Simulation summary

Calculations on tetragonal Zr2Si (No. 140) with RPBE (remark: +1.72 eV and +1.54 eV on other faces) yield a RPBE adsorption energy difference E_ads(H) − E_ads(Cl) of 1.29 eV.